At the GGA-PBEsol level, a (100)-oriented slab of Ca2CuFeO3S (t ≈ 8 Å, outermost Fe atoms replaced with Co) shows a spin polarisation near the Fermi level of -44.80 % and a largest spin moment on one atom of 2.996 μB.